Relaxed structures from a DFT study of an O vacancy near the interface of ZrO2/SiO2 on Si(001)

They can include metastable forms and reference structures, such as a clean host or a free molecule. Learned potentials proposed many of the starting structures, and made any amorphous part.

A periodic cell (H8O259Si244Zr66), relaxed in HSE06:
577
Lattice="10.8885 10.8885 0 -10.8885 10.8885 0 1.0815 -0.3679 38.1182" pbc="T T T"
O -2.565 8.099 0.224
O -8.029 13.603 0.171
O 2.863 13.605 0.171
O -2.562 18.99 0.234
Si -1.425 9.254 0.284
Si -6.852 14.726 0.301
Si 4.041 14.728 0.302
Si -1.423 20.145 0.29
Si 1.6 1.716 0.432
Si 2.007 7.04 0.388
Si 1.605 12.606 0.432
Si 2.009 17.932 0.391
Si -3.686 6.96 0.503
Si -6.781 9.38 0.453
Si 4.108 9.376 0.451
Si -3.681 17.85 0.519
Si -1.707 3.562 0.641
Si -3.378 12.675 0.595
Si 7.509 12.675 0.599
Si -1.706 14.452 0.642
Si 0.246 8.136 1.565
Si -8.059 10.934 1.645
Si 2.831 10.932 1.643
Si 0.248 19.025 1.57
Si 3.028 5.448 1.733
Si -2.407 10.892 1.735
Si 8.482 10.894 1.739
Si -5.214 13.658 1.68
Si 5.675 13.658 1.683
Si 3.03 16.337 1.733
Si -2.58 5.376 1.817
Si -5.25 8.179 1.766
Si 5.638 8.18 1.77
Si -2.575 16.263 1.826
Si 0.106 2.748 1.873
Si 0.108 13.636 1.872
Si -1.103 6.784 3.014
Si -9.359 9.524 3.022
Si 1.528 9.524 3.019
Si -6.615 12.258 3.001
Si 4.273 12.257 3.002
Si -1.099 17.673 3.02
Si 1.562 4.147 3.086
Si -6.546 6.789 3.145
Si 4.341 6.788 3.146
Si -3.854 9.559 3.068
Si 7.034 9.56 3.071
Si 1.563 15.036 3.086
Si -1.103 1.282 3.213
Si -3.963 4.1 3.179
Si -1.103 12.169 3.21
Si -3.963 14.985 3.18
Si -7.975 8.18 4.407
Si -2.482 8.155 4.392
Si 2.912 8.18 4.405
Si -5.257 10.905 4.405
Si 5.631 10.906 4.407
Si -7.959 13.619 4.4
Si 2.929 13.619 4.4
Si -2.482 19.043 4.394
Si -2.538 2.7 4.457
Si 0.213 5.478 4.458
Si -10.632 10.826 4.518
Si 0.256 10.825 4.516
Si -2.538 13.586 4.457
Si 0.216 16.366 4.461
Si -5.246 5.458 4.558
Si -5.246 16.345 4.557
Si -1.155 4.083 5.794
Si 4.252 4.072 5.827
Si -3.832 6.826 5.825
Si 1.567 6.835 5.8
Si -6.602 9.534 5.783
Si -1.152 9.488 5.818
Si 4.285 9.534 5.782
Si -3.906 12.242 5.801
Si 6.982 12.244 5.801
Si -9.282 12.251 5.809
Si 1.606 12.251 5.808
Si -1.155 14.97 5.793
Si 4.252 14.961 5.826
Si -3.832 17.714 5.825
Si 1.569 17.724 5.801
Si -1.152 20.377 5.819
Si -2.525 10.877 7.137
Si 8.363 10.878 7.137
Si 0.213 2.72 7.154
Si -2.496 5.44 7.186
Si 2.909 5.464 7.158
Si 0.207 8.149 7.188
Si -5.227 8.183 7.16
Si 5.661 8.183 7.16
Si -7.936 10.898 7.183
Si 2.951 10.898 7.182
Si -5.251 13.608 7.163
Si 0.213 13.608 7.154
Si 5.638 13.609 7.163
Si -2.496 16.328 7.186
Si 2.91 16.352 7.159
Si 0.207 19.038 7.188
Si -1.173 1.355 8.498
Si -3.889 4.075 8.522
Si 1.559 4.107 8.514
Si -6.594 6.803 8.515
Si 4.293 6.802 8.514
Si -9.317 9.522 8.522
Si -3.862 9.539 8.526
Si 1.571 9.521 8.522
Si 7.026 9.539 8.525
Si -1.173 12.243 8.498
Si -6.575 12.259 8.548
Si 4.313 12.259 8.548
Si -3.889 14.962 8.521
Si 1.56 14.995 8.513
Si -1.145 6.799 8.561
Si -1.145 17.687 8.56
Si 2.952 2.777 9.863
Si -5.241 5.439 9.887
Si 0.209 5.434 9.912
Si 5.647 5.439 9.886
Si -7.936 8.174 9.884
Si -2.523 8.169 9.904
Si 2.952 8.174 9.884
Si 8.365 8.17 9.903
Si -5.195 10.904 9.896
Si 0.168 10.861 9.853
Si 5.693 10.904 9.896
Si 11.057 10.862 9.853
Si -2.54 13.589 9.88
Si 8.348 13.589 9.881
Si 2.952 13.666 9.863
Si 0.21 16.323 9.911
Si 1.559 1.373 11.1
Si 1.559 12.261 11.099
Si -1.204 4.079 11.225
Si -3.902 6.809 11.247
Si 1.585 6.814 11.244
Si 6.986 6.809 11.246
Si -6.533 9.527 11.227
Si 4.355 9.526 11.226
Si -1.204 14.967 11.224
Si 1.585 17.702 11.244
Si 4.314 4.099 11.297
Si -1.184 9.532 11.29
Si 9.705 9.532 11.289
Si -3.863 12.241 11.314
Si 7.026 12.241 11.314
Si 4.314 14.988 11.297
Si -7.922 10.969 12.429
Si 2.966 10.968 12.428
Si 0.172 2.648 12.463
Si 0.173 13.536 12.462
Si -2.553 5.457 12.604
Si 2.965 5.511 12.635
Si 0.218 8.167 12.604
Si -2.552 16.345 12.602
Si 2.965 16.4 12.636
Si 0.219 19.056 12.604
Si -5.207 8.172 12.664
Si 5.681 8.172 12.663
Si -2.558 10.843 12.725
Si 8.33 10.844 12.725
Si -5.213 13.614 12.686
Si 5.675 13.614 12.686
Si 1.53 4.039 13.737
Si 1.53 14.927 13.737
Si -9.223 9.6 13.77
Si 1.666 9.599 13.769
Si -1.16 6.813 13.959
Si -6.614 12.201 13.957
Si -1.106 12.206 13.957
Si 4.275 12.199 13.956
Si 9.782 12.206 13.958
Si -1.16 17.701 13.957
Si -6.637 6.916 14.084
Si 4.252 6.915 14.083
Si -3.878 15.006 14.056
Si 7.009 15.006 14.056
Si -3.883 9.473 14.181
Si 7.005 9.472 14.18
Si 2.619 2.518 15.102
Si 0.041 5.175 15.094
Si 2.619 13.405 15.101
Si 0.041 16.063 15.093
Si 0.56 0.181 15.19
Si -2.169 2.963 15.223
Si -7.611 8.776 15.246
Si 3.277 8.774 15.245
Si 0.561 11.069 15.188
Si -2.167 13.851 15.223
Si -5.791 10.4 15.255
Si 5.097 10.398 15.255
Si -5.034 5.762 15.354
Si 5.855 5.761 15.353
Si -2.645 7.841 15.504
Si 8.244 7.841 15.501
O 1.561 1.391 15.628
O 1.561 12.279 15.628
O -1.053 4.08 15.693
O -1.052 14.969 15.693
O -3.824 6.761 15.798
O 7.064 6.761 15.798
H 0.821 5.797 16.186
H 0.822 16.687 16.183
O 3.037 3.324 16.449
O 3.039 14.211 16.447
O 0.32 10.25 16.59
O -2.717 13.09 16.561
O 8.169 13.092 16.561
O 0.321 21.14 16.592
O 2.497 8.66 16.716
H -5.512 10.826 16.656
H 5.376 10.825 16.655
O 2.5 19.554 16.718
O 5.136 5.397 16.768
O 5.134 16.289 16.77
O -1.979 8.095 16.993
O -1.976 18.985 16.989
Si 1.293 9.371 17.565
Si 1.294 20.262 17.567
Si 2.582 3.393 17.999
Si 2.582 14.281 17.996
O -4.412 14.433 17.965
O 6.478 14.439 17.965
O -0.845 16.825 18.045
O 1.07 4.008 18.132
O -0.844 5.937 18.051
Si -3.019 13.616 18.06
Si 7.869 13.619 18.061
O 1.069 14.896 18.125
Si 5.319 4.648 18.178
Si -1.096 7.526 18.244
Si 5.317 15.539 18.18
Si -1.094 18.413 18.238
O 0.341 8.264 18.256
O 0.344 19.15 18.253
O -1.66 3.5 18.531
O -1.661 14.388 18.531
O -8.243 12.804 18.622
O 2.643 12.804 18.62
O 3.827 4.21 18.669
Si -0.385 4.517 18.698
O -8.919 10.274 18.728
O 1.972 10.273 18.723
O 3.826 15.098 18.668
Si -0.386 15.405 18.693
O -3.396 12.405 19.036
O 7.491 12.41 19.037
O -4.957 5.574 19.361
O 5.935 5.571 19.358
Si -8.834 11.655 19.572
Si 2.054 11.652 19.568
O -1.86 7.775 19.681
O -1.856 18.663 19.676
O 0.553 1.253 19.964
O 0.551 12.134 19.961
O -4.245 10.115 20.054
O 6.646 10.12 20.055
O -0.181 4.743 20.276
Si -3.358 11.461 20.332
Si 7.534 11.465 20.332
O -0.177 15.634 20.27
O -1.774 11.144 20.55
O 9.118 11.149 20.546
Si -4.518 5.207 20.879
O -7.958 11.488 20.915
O 2.932 11.485 20.909
Si -4.517 16.099 20.878
Si -0.499 1.033 21.144
Si -0.501 11.917 21.143
O -3.073 4.559 21.157
O -3.07 15.455 21.159
Si -1.694 8.008 21.284
Si -1.685 18.899 21.277
Zr -4.914 8.824 21.373
Zr 5.978 8.83 21.373
O -5.607 15.064 21.519
O 5.279 15.062 21.519
O -4.536 6.672 21.588
O 6.353 6.678 21.58
O -0.52 8.957 21.677
O -3.83 12.129 21.717
O 7.067 12.133 21.719
O -0.514 19.853 21.667
O 3.258 5.78 21.767
O 3.253 16.666 21.768
Zr -1.177 4.479 21.895
Zr -1.171 15.366 21.889
O -0.859 2.42 21.967
O -6.754 8.249 21.98
O 4.138 8.255 21.976
O -0.856 13.308 21.962
O -1.579 6.6 22.133
O -3.041 8.588 22.085
O 7.855 8.588 22.08
O -1.565 17.493 22.13
O 2.852 3.173 22.243
O 2.853 14.057 22.24
Si 3.895 4.387 22.285
O 1.55 7.699 22.26
Si 3.893 15.273 22.284
O 1.545 18.585 22.263
O 0.163 0.295 22.429
O 0.162 11.179 22.428
Si 3.019 7.203 22.479
Si 3.014 18.087 22.482
O -5.506 10.293 22.666
O 5.39 10.298 22.668
Zr -7.756 11.939 22.833
Zr 3.136 11.934 22.826
O 0.388 4.819 23.239
Zr 0.69 9.237 23.219
O 0.391 15.698 23.237
Zr 0.688 20.13 23.217
Zr -3.316 6.646 23.418
O -8.305 9.978 23.373
O 2.586 9.976 23.37
Zr -3.309 17.542 23.404
Zr -4.312 11.767 23.614
Zr 6.586 11.778 23.617
O -6.015 12.838 23.676
O 4.875 12.835 23.678
O 1.599 1.838 23.823
O 1.604 12.719 23.818
O 3.858 4.61 23.938
O 3.856 15.495 23.936
O -4.42 15.93 23.942
O -2.04 4.895 24.037
O -4.423 5.026 23.956
O -2.034 15.781 24.022
Zr -0.459 1.562 24.059
O 3.347 7.224 24.144
O -5.011 7.629 24.147
O 5.887 7.638 24.145
Zr -0.453 12.446 24.057
O -2.475 12.903 24.1
O 8.413 12.921 24.111
O 3.341 18.109 24.148
Zr -6.455 9.221 24.236
Zr 4.438 9.225 24.235
Zr 1.85 3.85 24.254
Zr 1.852 14.73 24.255
Zr -0.471 6.042 24.84
O 0.574 7.847 24.785
O 10.639 10.638 24.85
Zr -0.466 16.93 24.831
O 0.571 18.739 24.783
O -2.163 7.469 24.871
O -0.244 10.639 24.854
O -2.167 18.348 24.874
O -4.661 10.178 24.989
O 6.24 10.188 24.991
Zr 5.035 5.953 25.103
Zr -3.377 14.528 25.142
Zr 5.026 16.833 25.107
O -7.183 11.221 25.199
O 3.713 11.208 25.195
Zr 7.512 14.536 25.182
O 0.11 3.098 25.356
O 0.122 13.969 25.364
O 1.372 5.496 25.567
O -4.315 12.593 25.625
O 6.581 12.604 25.631
O 1.377 16.385 25.559
Zr -6.356 13.1 25.827
Zr 4.538 13.085 25.819
O 2.71 3.038 25.993
O 2.72 13.918 25.99
Zr 2.144 7.325 26.138
O -7.187 8.78 26.142
O 3.716 8.771 26.142
O -5.294 14.919 26.056
O 5.577 14.916 26.076
Zr 2.136 18.219 26.137
O -4.178 6.285 26.432
O 6.701 6.29 26.455
O 3.754 6.034 26.635
O -2.283 9.79 26.632
O 8.605 9.778 26.632
O 3.75 16.932 26.644
O -1.129 6.009 26.713
O -1.102 16.911 26.71
Zr -2.588 7.607 26.883
Zr 8.304 7.599 26.886
Zr -0.361 10.436 26.92
Zr 10.515 10.451 26.917
Zr -4.079 10.675 26.867
Zr 6.811 10.669 26.873
O 1.47 0.807 27.011
O 1.289 9.14 27.01
Zr -7.864 10.482 27.039
Zr 3.036 10.47 27.042
O 1.484 11.684 27.008
O -2.889 14.655 27.04
O 1.278 20.037 27.015
O -2.92 3.76 27.109
O -0.964 1.487 27.151
O -0.941 12.366 27.175
Zr 0.93 2.75 27.257
Zr 0.96 13.628 27.268
O -6.173 11.795 27.465
O 4.73 11.778 27.461
O 6.5 8.849 27.704
O -4.393 8.853 27.693
Zr -4.393 4.946 28.024
Zr -4.382 15.812 28.018
O -0.907 7.957 28.129
O -0.913 18.846 28.145
O 1.909 6.886 28.193
O 1.888 17.776 28.195
O -0.498 3.947 28.336
O -3.618 12.047 28.305
O 7.297 12.046 28.306
O -0.474 14.832 28.331
O 2.317 14.644 28.444
O 2.253 3.766 28.451
Zr -1.987 13.397 28.541
Zr 3.362 5.475 28.637
Zr 8.899 13.388 28.574
O -5.969 14.567 28.593
O -2.882 6.229 28.682
O 5.03 14.562 28.696
Zr 3.352 16.397 28.652
O -2.855 17.08 28.675
Zr -0.956 5.882 28.893
Zr -0.923 16.78 28.882
O -5.701 6.433 28.991
O 5.21 6.398 28.984
O -8.097 9.702 29.026
O 2.803 9.685 29.018
O -0.255 10.348 29.019
O 10.611 10.359 29.023
Zr 0.836 8.522 29.125
Zr 0.824 19.43 29.131
Zr -5.281 12.78 29.349
Zr 5.634 12.724 29.372
O 0.867 1.895 29.539
Zr 5.788 8.329 29.547
Zr -5.097 8.352 29.543
O 0.905 12.784 29.528
O -3.582 14.36 29.561
O -5.477 10.511 29.804
O 5.417 10.486 29.817
O -7.162 12.411 30.034
O 3.731 12.39 30.061
O 0.151 6.965 30.257
O 0.162 17.863 30.263
Zr 2.335 2.971 30.357
O -1.636 12.754 30.429
Zr 2.366 13.857 30.36
O 2.873 5.108 30.519
O 9.221 12.775 30.464
O 2.861 16.008 30.522
O 7.39 8.22 30.558
O -3.492 8.253 30.55
Zr -7.273 10.376 30.678
Zr 3.607 10.358 30.681
Zr 0.007 11.386 30.749
Zr 10.884 11.381 30.764
O -1.354 4.642 30.926
O -1.326 15.525 30.937
O 0.935 9.37 31.04
O 0.912 20.27 31.047
O -6.44 8.508 31.073
O 4.442 8.483 31.072
O -5.038 13.392 31.417
O 5.873 13.418 31.406
Zr -2.962 14.144 31.567
Zr 7.91 14.11 31.6
O 1.946 0.879 31.776
O 1.058 3.699 31.842
O 1.952 11.758 31.782
O 1.081 14.577 31.854
Si -0.313 4.505 32.143
Si -3.173 8.436 32.12
Si 7.717 8.411 32.127
O 3.518 3.403 32.226
O -3.823 4.957 32.218
O 3.542 14.305 32.219
Si -0.287 15.386 32.154
Zr 0.277 7.898 32.323
O -3.804 15.826 32.273
Zr 0.28 18.783 32.328
O 2.424 7.221 32.437
O -1.71 7.884 32.38
O -1.006 10.981 32.447
O 2.429 18.117 32.434
O -1.707 18.752 32.385
O -3.429 9.976 32.512
O 7.462 9.951 32.517
O 9.872 10.985 32.462
Zr 2.516 5.192 32.637
Zr 2.534 16.087 32.643
Si -6.058 13.497 32.685
Si 4.848 13.506 32.682
O 0.34 5.835 32.772
O -3.052 12.615 32.809
O 7.805 12.586 32.842
O 0.362 16.72 32.777
O -4.362 7.606 32.938
O -7.691 9.856 32.871
O 3.22 9.857 32.878
O 6.529 7.59 32.952
O 4.265 12.03 33.049
Si 8.409 11.128 33.128
Si -2.469 11.15 33.109
O -6.638 12.02 33.054
O 4.753 5.956 33.162
Zr -6.808 7.98 33.154
Zr 4.078 7.967 33.156
Si -8.147 11.381 33.161
Si 2.757 11.383 33.161
O 4.752 16.856 33.15
O -1.087 3.6 33.28
Si 6.397 5.945 33.297
Si -4.49 5.954 33.263
O -1.078 14.494 33.288
O -5.457 14.194 34.032
O 5.445 14.201 34.032
O 0.302 8.719 34.129
O 0.296 19.609 34.132
O 1.927 0.792 34.487
O 1.943 11.684 34.488
O 2.427 5.228 34.596
O 2.438 16.121 34.601
O -3.67 5.833 34.67
O -2.605 10.974 34.732
O -3.68 16.725 34.706
O 8.278 10.948 34.75
Si -0.88 3.438 34.932
Si -0.875 14.333 34.939
O 3.418 7.628 35.007
O 3.423 18.524 35.006
O 0.641 2.884 35.293
O 0.645 13.774 35.297
O -1.622 7.457 35.437
O 3.498 2.522 35.528
O -1.245 4.903 35.498
O -2.068 13.398 35.457
O 3.505 13.42 35.526
O 8.822 13.384 35.452
O -1.238 15.799 35.504
O -1.622 18.348 35.451
Si 1.969 1.942 35.638
Si 2.444 6.468 35.631
Si -0.134 8.138 35.562
Si 1.977 12.835 35.638
Si -5.767 13.674 35.561
Si 5.129 13.678 35.56
Si 2.45 17.363 35.633
Si -0.134 19.029 35.568
Si -2.395 6.053 35.662
O -4.666 12.463 35.7
O 6.223 12.461 35.7
Si -2.392 16.942 35.681
Si -3.054 12.141 35.752
Si 7.832 12.131 35.756
O 0.942 6.993 35.926
O 0.947 17.886 35.926
O -0.088 9.212 36.809
O -5.448 14.668 36.817
O 5.448 14.669 36.818
O -0.085 20.102 36.815
O 1.887 1.238 37.096
O 2.873 5.898 37.092
O 1.895 12.129 37.094
O 2.877 16.792 37.093
O -3.029 6 37.157
O -3.02 16.881 37.176
O -2.728 11.682 37.256
O 8.156 11.682 37.262
H -0.151 3.616 37.427
H -5.053 9.587 37.361
H 5.837 9.582 37.36
H -0.148 14.509 37.43
O -6.785 7.884 38.094
O 4.104 7.88 38.093
